Computed values

When a vacant N site close to the coherent, pseudomorphic Al₀.₂₅Ga₀.₇₅N/GaN(0001) interface (6.1 Å into the Al0.25Ga0.75N from interface 1, the Ga face, (0001), of GaN against Al0.25Ga0.75N, at a site bonded to 1 Al + 3 Ga) is calculated with DFT-HSE06 (remark: one site in one model; one charge is only metastable; this method missed its lab check), the vertical level above valence band of GaN (charge 0 to -1) is 4.00 eV, the relaxation energy after the vertical transition (charge 0 to -1) is 0.68 eV, the vertical level above valence band of GaN (charge -1 to 0) is 2.53 eV, the relaxation energy after the vertical transition (charge -1 to 0) is 0.78 eV and the mass-weighted displacement ΔQ between the charge states (0/-1) is 2.7 amu^½ Å.

We ran DFT-HSE06 on Ga vacancy near the pseudomorphic Al₀.₅Ga₀.₅N/GaN(0001) interface (6.0 Å into the Al0.5Ga0.5N from interface 2, the N face, (000-1), of GaN against Al0.5Ga0.5N, at a site bonded to 4 N) (remark: one site in one model; a nearby site is lower; a lower state of another sort isn't counted; this method missed its lab check) and found that its vertical level above valence band of GaN (charge -2 to -3) is 2.74 eV, its relaxation energy after the vertical transition (charge -2 to -3) is 0.79 eV, its vertical level above valence band of GaN (charge -3 to -2) is 1.34 eV, its relaxation energy after the vertical transition (charge -3 to -2) is 0.61 eV and its mass-weighted displacement ΔQ between the charge states (-2/-3) is 1.6 amu^½ Å.